formula & symmetry & theory & result \\
\hline
YSc₃In₂P₆ & C2/m, no. 12 & MACE-MPA-0 (machine-learned potential) & shear modulus (Hill average) 40.93 GPa; Young's modulus (Hill average) 106.1 GPa; highest zone-centre vibration of the computed cell 297.7 cm⁻¹ \\
Pb5SeTe4 & C2/m & DFT (PBE) & shear modulus (Hill average) 24.33 GPa; Young's modulus (Hill average) 60.65 GPa; Poisson's ratio (Hill average) 0.246; longitudinal speed of sound in a polycrystal 3.030 km/s; transverse speed of sound in a polycrystal 1.758 km/s \\